Relaxed structures from a DFT study of CH2CH2OH adsorbed on Mo(110) precovered with 10.7 CO per nm²

They can include metastable forms and reference structures, such as a clean host or a free molecule. Learned potentials proposed many of the starting structures, and made any amorphous part.

A slab (C14H5Mo64O13), relaxed in rev-vdW-DF2 with the first 32 atoms held:
96
Lattice="10.9074 0 0 -3.6358 10.2836 0 0 0 22.5" pbc="T T F"
Mo 0 0 6
Mo 2.727 0 6
Mo 5.454 0 6
Mo 8.181 0 6
Mo -0.909 2.571 6
Mo 1.818 2.571 6
Mo 4.545 2.571 6
Mo 7.272 2.571 6
Mo -1.818 5.142 6
Mo 0.909 5.142 6
Mo 3.636 5.142 6
Mo 6.363 5.142 6
Mo -2.727 7.713 6
Mo 0 7.713 6
Mo 2.727 7.713 6
Mo 5.454 7.713 6
Mo 0.909 1.285 8.226
Mo 3.636 1.285 8.226
Mo 6.363 1.285 8.226
Mo 9.089 1.285 8.226
Mo 0 3.856 8.226
Mo 2.727 3.856 8.226
Mo 5.454 3.856 8.226
Mo 8.181 3.856 8.226
Mo -0.909 6.427 8.226
Mo 1.818 6.427 8.226
Mo 4.545 6.427 8.226
Mo 7.272 6.427 8.226
Mo -1.818 8.998 8.226
Mo 0.909 8.998 8.226
Mo 3.636 8.998 8.226
Mo 6.363 8.998 8.226
Mo 10.88 0.008 10.425
Mo 9.991 2.57 10.398
Mo -1.818 5.145 10.444
Mo -2.705 7.743 10.446
Mo 0.025 7.701 10.434
Mo 5.458 7.731 10.428
Mo 1.831 2.596 10.456
Mo 4.544 2.572 10.492
Mo 7.254 2.553 10.472
Mo 0.916 5.141 10.461
Mo 3.641 5.137 10.479
Mo 6.37 5.149 10.451
Mo 2.725 7.706 10.468
Mo -0.912 10.28 10.466
Mo 1.832 10.28 10.466
Mo 4.537 10.277 10.464
Mo 0.851 1.272 12.584
Mo 3.625 1.282 12.639
Mo -1.841 8.975 12.606
Mo 9.049 1.27 12.68
Mo 6.365 1.353 12.694
Mo 2.729 3.801 12.707
Mo 5.472 3.805 12.675
Mo 0.007 3.884 12.681
Mo 8.217 3.858 12.659
Mo -0.918 6.418 12.666
Mo 1.817 6.401 12.71
Mo 4.521 6.365 12.682
Mo 7.238 6.372 12.697
Mo 0.885 9.003 12.706
Mo 6.373 8.983 12.687
Mo 3.627 8.989 12.758
C 3.723 5.409 14.293
C -0.16 9.527 14.346
C 4.495 8.139 14.435
C 2.575 9.688 14.393
C 8.895 3.529 14.547
C 0.777 4.128 14.536
C 6.658 5.794 14.536
C 7.275 8.659 14.471
C 8.935 0.683 14.631
C 0.784 1.204 14.599
O 3.378 2.367 14.603
C -1.464 6.49 14.628
C 1.335 7.014 14.595
C 5.816 2.653 14.651
H 6.517 1.787 14.79
H 6.414 3.45 15.11
H 2.614 2.133 15.179
O 3.599 5.175 15.449
C 4.591 2.424 15.492
O -0.501 9.728 15.455
O 2.395 9.893 15.539
O 4.663 7.938 15.573
O 7.554 8.599 15.6
O 9.03 3.454 15.701
O 1.019 4.174 15.675
O 6.476 5.583 15.669
O 1.264 7.191 15.738
O 8.856 0.501 15.772
O 0.85 1.224 15.759
O -1.582 6.49 15.777
H 4.605 1.46 16.019
H 4.406 3.246 16.192

A slab (C14H5Mo64O13), relaxed in rev-vdW-DF2 with the first 32 atoms held:
96
Lattice="10.9074 0 0 -3.6358 10.2836 0 0 0 22.5" pbc="T T F"
Mo 0 0 6
Mo 2.727 0 6
Mo 5.454 0 6
Mo 8.181 0 6
Mo -0.909 2.571 6
Mo 1.818 2.571 6
Mo 4.545 2.571 6
Mo 7.272 2.571 6
Mo -1.818 5.142 6
Mo 0.909 5.142 6
Mo 3.636 5.142 6
Mo 6.363 5.142 6
Mo -2.727 7.713 6
Mo 0 7.713 6
Mo 2.727 7.713 6
Mo 5.454 7.713 6
Mo 0.909 1.285 8.226
Mo 3.636 1.285 8.226
Mo 6.363 1.285 8.226
Mo 9.089 1.285 8.226
Mo 0 3.856 8.226
Mo 2.727 3.856 8.226
Mo 5.454 3.856 8.226
Mo 8.181 3.856 8.226
Mo -0.909 6.427 8.226
Mo 1.818 6.427 8.226
Mo 4.545 6.427 8.226
Mo 7.272 6.427 8.226
Mo -1.818 8.998 8.226
Mo 0.909 8.998 8.226
Mo 3.636 8.998 8.226
Mo 6.363 8.998 8.226
Mo 10.88 0.009 10.424
Mo 9.99 2.571 10.397
Mo -1.818 5.146 10.444
Mo -2.708 7.74 10.448
Mo 0.024 7.701 10.437
Mo 5.457 7.73 10.427
Mo 1.831 2.598 10.455
Mo 4.545 2.568 10.491
Mo 7.26 2.551 10.466
Mo 0.913 5.143 10.46
Mo 3.637 5.137 10.48
Mo 6.367 5.142 10.459
Mo 2.722 7.706 10.47
Mo -0.913 10.279 10.465
Mo 1.832 10.28 10.469
Mo 4.534 10.278 10.465
Mo 0.854 1.275 12.578
Mo 3.621 1.288 12.645
Mo -1.845 8.979 12.606
Mo 9.038 1.276 12.677
Mo 6.342 1.361 12.715
Mo 2.722 3.811 12.698
Mo 5.475 3.822 12.652
Mo 0.007 3.888 12.682
Mo 8.221 3.864 12.657
Mo -0.917 6.424 12.666
Mo 1.818 6.41 12.713
Mo 4.517 6.377 12.687
Mo 7.234 6.378 12.701
Mo 0.879 9.003 12.707
Mo 6.373 8.991 12.688
Mo 3.624 8.998 12.76
C 3.777 5.386 14.299
C -0.172 9.517 14.347
C 4.477 8.141 14.44
C 2.577 9.743 14.386
C 0.773 4.175 14.534
C 7.265 8.699 14.483
C 8.889 0.712 14.629
C 0.732 1.252 14.59
O 3.351 2.344 14.618
C 5.774 2.562 14.64
C 8.867 3.574 14.562
C 6.714 5.855 14.582
C -1.426 6.545 14.636
C 1.39 7.038 14.607
H 6.035 3.651 14.719
H 6.655 2.122 15.139
H 2.577 2.123 15.184
O 3.657 5.114 15.446
C 4.562 2.315 15.494
O -0.524 9.715 15.453
O 2.404 9.933 15.535
O 4.641 7.946 15.58
O 7.543 8.648 15.612
O 8.997 3.507 15.715
O 1.013 4.229 15.673
O 6.536 5.656 15.715
O 1.336 7.221 15.749
O 8.802 0.541 15.771
O 0.79 1.282 15.751
O -1.532 6.57 15.786
H 4.578 1.325 15.962
H 4.404 3.095 16.251

A slab (C14H5Mo64O13), relaxed in rev-vdW-DF2 with the first 32 atoms held:
96
Lattice="10.9074 0 0 -3.6358 10.2836 0 0 0 22.5" pbc="T T F"
Mo 0 0 6
Mo 2.727 0 6
Mo 5.454 0 6
Mo 8.181 0 6
Mo -0.909 2.571 6
Mo 1.818 2.571 6
Mo 4.545 2.571 6
Mo 7.272 2.571 6
Mo -1.818 5.142 6
Mo 0.909 5.142 6
Mo 3.636 5.142 6
Mo 6.363 5.142 6
Mo -2.727 7.713 6
Mo 0 7.713 6
Mo 2.727 7.713 6
Mo 5.454 7.713 6
Mo 0.909 1.285 8.226
Mo 3.636 1.285 8.226
Mo 6.363 1.285 8.226
Mo 9.089 1.285 8.226
Mo 0 3.856 8.226
Mo 2.727 3.856 8.226
Mo 5.454 3.856 8.226
Mo 8.181 3.856 8.226
Mo -0.909 6.427 8.226
Mo 1.818 6.427 8.226
Mo 4.545 6.427 8.226
Mo 7.272 6.427 8.226
Mo -1.818 8.998 8.226
Mo 0.909 8.998 8.226
Mo 3.636 8.998 8.226
Mo 6.363 8.998 8.226
Mo 2.725 0.008 10.43
Mo 8.186 0.009 10.417
Mo 4.522 2.571 10.441
Mo 9.979 2.571 10.438
Mo -1.813 5.14 10.447
Mo 0.921 5.145 10.44
Mo 6.363 5.146 10.419
Mo -2.706 7.702 10.418
Mo 2.74 7.691 10.437
Mo 5.44 0.011 10.474
Mo 10.891 0.004 10.474
Mo 1.82 2.562 10.48
Mo 7.269 2.552 10.473
Mo 3.622 5.153 10.525
Mo 0.029 7.72 10.464
Mo 5.461 7.703 10.477
Mo 0.886 1.276 12.628
Mo 6.35 1.272 12.621
Mo -0.041 3.8 12.638
Mo 5.426 3.808 12.638
Mo -1.799 9.008 12.626
Mo 0.929 9.001 12.598
Mo 3.652 8.985 12.604
Mo 6.385 9.014 12.609
Mo 2.709 3.886 12.697
Mo 8.163 3.874 12.702
Mo -0.883 6.386 12.674
Mo 7.285 6.444 12.656
Mo 3.609 1.278 12.763
Mo 9.057 1.266 12.777
Mo 1.796 6.386 12.795
Mo 4.563 6.411 12.752
C 2.404 1.851 14.345
C 6.791 7.421 14.333
C 4.651 0.534 14.364
C 10.101 0.565 14.392
C 7.931 1.821 14.405
C 7.373 4.59 14.443
C 1.077 7.476 14.376
C 4.927 3.386 14.557
C -0.498 3.621 14.621
C -1.437 6.443 14.632
C 3.815 9.059 14.631
H 2.537 4.117 14.699
C 2.258 5.213 14.732
C -1.682 9.262 14.657
O 4.421 6.242 14.908
H 1.299 5.157 15.264
O 4.974 0.326 15.469
O 10.386 0.359 15.508
O 7.593 1.902 15.524
O 2.084 1.994 15.471
H 5.11 6.651 15.488
O 6.591 7.669 15.478
O 0.909 7.825 15.485
O 7.163 4.758 15.581
O 4.773 3.219 15.696
C 3.254 5.841 15.673
O -0.642 3.521 15.766
O -1.569 6.432 15.78
O 3.885 9.098 15.784
O -1.618 9.385 15.799
H 2.837 6.736 16.156
H 3.593 5.141 16.453

A slab (C14H5Mo64O13), relaxed in rev-vdW-DF2 with the first 32 atoms held:
96
Lattice="10.9074 0 0 -3.6358 10.2836 0 0 0 22.5" pbc="T T F"
Mo 0 0 6
Mo 2.727 0 6
Mo 5.454 0 6
Mo 8.181 0 6
Mo -0.909 2.571 6
Mo 1.818 2.571 6
Mo 4.545 2.571 6
Mo 7.272 2.571 6
Mo -1.818 5.142 6
Mo 0.909 5.142 6
Mo 3.636 5.142 6
Mo 6.363 5.142 6
Mo -2.727 7.713 6
Mo 0 7.713 6
Mo 2.727 7.713 6
Mo 5.454 7.713 6
Mo 0.909 1.285 8.226
Mo 3.636 1.285 8.226
Mo 6.363 1.285 8.226
Mo 9.089 1.285 8.226
Mo 0 3.856 8.226
Mo 2.727 3.856 8.226
Mo 5.454 3.856 8.226
Mo 8.181 3.856 8.226
Mo -0.909 6.427 8.226
Mo 1.818 6.427 8.226
Mo 4.545 6.427 8.226
Mo 7.272 6.427 8.226
Mo -1.818 8.998 8.226
Mo 0.909 8.998 8.226
Mo 3.636 8.998 8.226
Mo 6.363 8.998 8.226
Mo 2.735 0.008 10.447
Mo 9.992 2.563 10.391
Mo -1.809 5.143 10.443
Mo -2.7 7.709 10.418
Mo 5.465 7.742 10.449
Mo 7.255 10.266 10.444
Mo 5.466 0.003 10.473
Mo 8.149 0.001 10.45
Mo 1.829 2.596 10.466
Mo 4.546 2.576 10.488
Mo 7.259 2.552 10.461
Mo 0.914 5.14 10.462
Mo 3.634 5.142 10.482
Mo 6.368 5.143 10.451
Mo 0.011 7.707 10.455
Mo 2.718 7.712 10.475
Mo 0.886 1.282 12.6
Mo 9.062 1.277 12.647
Mo 5.482 3.839 12.643
Mo 8.235 3.88 12.642
Mo 6.342 8.963 12.59
Mo 3.631 1.298 12.652
Mo 6.351 1.383 12.717
Mo 2.738 3.82 12.705
Mo 0.033 3.893 12.687
Mo -0.899 6.422 12.684
Mo 1.823 6.436 12.727
Mo 4.528 6.385 12.697
Mo 7.251 6.382 12.676
Mo -1.853 8.96 12.684
Mo 0.874 9.024 12.718
Mo 3.631 9.027 12.756
C 3.775 5.448 14.327
C 4.549 8.229 14.416
C -2.927 9.158 14.393
C -0.139 9.604 14.386
C 2.642 9.827 14.387
C 0.605 1.709 14.536
C 0.696 4.502 14.5
C 8.876 0.864 14.635
O 3.357 2.398 14.619
C 5.784 2.637 14.641
C 8.815 3.766 14.592
C 6.707 6.063 14.604
C -1.429 6.754 14.626
C 1.451 7.199 14.584
H 6.037 3.734 14.699
H 2.584 2.171 15.188
H 6.663 2.213 15.153
C 4.571 2.391 15.493
O 3.638 5.181 15.472
O 4.794 8.081 15.548
O 7.597 9.192 15.497
O -0.363 9.847 15.516
O 2.469 10.026 15.533
O 0.894 4.614 15.646
O 0.66 1.822 15.699
O 8.945 3.741 15.744
O 6.536 5.892 15.738
O 1.419 7.399 15.725
O 8.788 0.721 15.778
O -1.536 6.837 15.775
H 4.596 1.407 15.973
H 4.404 3.177 16.242

A slab (C14H5Mo64O13), relaxed in rev-vdW-DF2 with the first 32 atoms held:
96
Lattice="10.9074 0 0 -3.6358 10.2836 0 0 0 22.5" pbc="T T F"
Mo 0 0 6
Mo 2.727 0 6
Mo 5.454 0 6
Mo 8.181 0 6
Mo -0.909 2.571 6
Mo 1.818 2.571 6
Mo 4.545 2.571 6
Mo 7.272 2.571 6
Mo -1.818 5.142 6
Mo 0.909 5.142 6
Mo 3.636 5.142 6
Mo 6.363 5.142 6
Mo -2.727 7.713 6
Mo 0 7.713 6
Mo 2.727 7.713 6
Mo 5.454 7.713 6
Mo 0.909 1.285 8.226
Mo 3.636 1.285 8.226
Mo 6.363 1.285 8.226
Mo 9.089 1.285 8.226
Mo 0 3.856 8.226
Mo 2.727 3.856 8.226
Mo 5.454 3.856 8.226
Mo 8.181 3.856 8.226
Mo -0.909 6.427 8.226
Mo 1.818 6.427 8.226
Mo 4.545 6.427 8.226
Mo 7.272 6.427 8.226
Mo -1.818 8.998 8.226
Mo 0.909 8.998 8.226
Mo 3.636 8.998 8.226
Mo 6.363 8.998 8.226
Mo 0.01 0.009 10.436
Mo 2.731 0.006 10.448
Mo 6.345 5.144 10.441
Mo -2.73 7.721 10.42
Mo 0.024 7.742 10.445
Mo 5.439 7.698 10.433
Mo 4.529 10.261 10.417
Mo 5.441 0.002 10.463
Mo -0.893 2.564 10.462
Mo 1.834 2.568 10.453
Mo 4.534 2.579 10.485
Mo 7.275 2.594 10.473
Mo 0.911 5.107 10.465
Mo 3.654 5.142 10.49
Mo 9.075 5.14 10.457
Mo 2.722 7.704 10.479
Mo -0.027 3.829 12.641
Mo 8.193 3.872 12.635
Mo -0.969 6.376 12.636
Mo 7.257 6.449 12.629
Mo 3.655 8.994 12.61
Mo 6.387 9.026 12.598
Mo 0.916 1.246 12.682
Mo 3.656 1.276 12.725
Mo 6.391 1.274 12.703
Mo 9.134 1.339 12.683
Mo 1.793 6.45 12.652
Mo 4.551 6.479 12.679
Mo 0.884 8.937 12.655
Mo -1.83 8.964 12.683
Mo 2.668 3.821 12.794
Mo 5.509 3.913 12.786
C -1.314 5.244 14.3
C 4.475 0.554 14.428
C 7.306 0.562 14.355
C 9.891 2.071 14.416
C 1.684 4.62 14.391
C 4.74 4.963 14.409
C 3.249 2.799 14.529
C 6.473 3.223 14.453
O 3.947 7.813 14.546
C -1.429 8.212 14.518
C 1.486 0.668 14.555
C 1.514 7.57 14.6
C 6.414 9.371 14.59
C 7.066 6.551 14.662
H 1.028 8.583 14.674
H 0.779 6.96 15.142
H 4.71 8.066 15.112
O -1.456 4.956 15.432
C 2.754 7.633 15.442
O 7.517 0.318 15.487
O -0.798 2.333 15.537
O 1.388 4.778 15.517
O 4.564 5.198 15.549
O 4.677 0.322 15.561
O 6.816 3.122 15.567
O 1.624 0.536 15.698
O 3.35 2.711 15.687
O -1.316 8.005 15.659
O 7.005 6.562 15.813
O 6.382 9.43 15.75
H 2.923 6.706 16.001
H 2.775 8.499 16.121
